DFT results

Within HSE06, interstitial H at the interface between SiO2 and Si0.75Ge0.25(110) strained to the Si lattice (distance to interface 1 = 0.4 Å, in a-SiO2, CN(Si) = 1 at q = +1, CN(Si) = 1 at q = -1) (remark: one site in one model; its rebonding leaves an atom further out short of a bond; this method missed its lab check) is found to have a +1/-1 trap level above the Si0.75Ge0.25 valence band edge of 0.52 eV, an E_c − E(+1/-1), Si0.75Ge0.25 of 0.37 eV, an E_t − E_v (+1/-1), a-SiO2 of 4.33 eV and an E_c − E(+1/-1), amorphous SiO2 of 3.14 eV.